| compound | case | functional | remark | energy of the crystal that it was cut from relative to the bulk monoclinic (P21/c) phase [meV per cation] |
|---|---|---|---|---|
| isolated slab with 6 metal-atom layers built from bulk P42/nmc HfO2 in the (001) orientation | indexed on a 3.6 × 3.6 × 5.2 Å cell, with 2 HF taken up on each face per 25 Å² cell | HSE06 on r2SCAN+rVV10 geometries | not checked against measurements | 154.7 |
| isolated slab with 6 metal-atom layers built from bulk P42/nmc ZrO2 in the (001) orientation | indexed on a 3.6 × 3.6 × 5.2 Å cell, with 3 H2O taken up on each face per 26 Å² cell | one-shot HSE06 on r2SCAN+rVV10 orbitals and geometries | not checked against measurements | 96.6 |
| isolated slab with 12 metal-atom layers built from bulk P42/nmc Hf0.5Zr0.5O2 in the (100) orientation | indexed on a 3.6 × 3.6 × 5.2 Å cell, Hf and Zr in alternate planes, bare | one-shot HSE06 on r2SCAN+rVV10 orbitals and geometries | not checked against measurements | 125.5 |